Compound  Symmetry  Case  Functional  Result  experimental value
KNa2Au3SbP  R3m  +0.8% biaxial strain in the (0001) plane  r2SCAN meta-GGA  lattice parameter a 5.931 Å; c-axis lattice parameter 19.88 Å; mass density 6.817 g/cc; average nearest-neighbor distance 2.751 Å; shortest bond length from Sb to its first coordination sphere 2.706 Å; longest center-to-vertex distance in the Sb coordination polyhedron 2.706 Å  -
hexagonal lanthana  -  -1.5% uniaxial deformation along [1-100]  r2SCAN meta-GGA  static ε_r 25.8  unstrained La2O3 (P-3m1): static permittivity = 30 (approximate)